{"formula": "Cl/Si(111) (initially one Cl atop each surface Si) with 5.2 × 10¹⁴ cm⁻² of the Cl replaced by F", "case": "recoil ejection of SiF from the surface, 7.684 eV center-of-mass recoil of SiF along the outward normal, with its Si atom 2.06 Å below the highest atom and 3 Si-Si bonds to the substrate, cell area 1.15 nm², T = 0 K, one trajectory", "xc": "r²SCAN molecular dynamics", "largest force drawing SiF back toward the surface [eV/Å]": 4.58, "height gain of the SiF at peak restoring force [Å]": 1.03, "ejection angle from the surface normal as the SiF clears the surface [degrees]": 1, "lateral KE of the ejected SiF as it comes clear [eV]": 0.00, "internal kinetic energy E_kin,int of SiF on clearing the surface [eV]": 0.00, "kinetic energy Ek of the slab as the SiF comes free of the surface [eV]": 0.68}